Calculated properties

PET-MAD-S 1.6 (machine-learned potential) gives LiAuGe2 (P-6m2) a minimum optical phonon frequency ω_min at the Γ point (imaginary modes negative) of -46.42 cm-1. HSE06 gives CuAuSn (F-43m) a minimum optical phonon frequency ω_min at the Γ point (imaginary modes negative) of 110.5 cm-1. r2SCAN gives zinc-blende SiGe (F-43m) a κ_l,avg (300 K) of 136.4 W/m·K and a directionally averaged lattice thermal conductivity at 300 K without isotope scattering of 208.8 W/m·K. PBEsol predicts that GePb3 (I-42d) has a density of electronic states g(E) within roughly 0.2 eV on either side of the Fermi level of 0.231 states/eV per atom.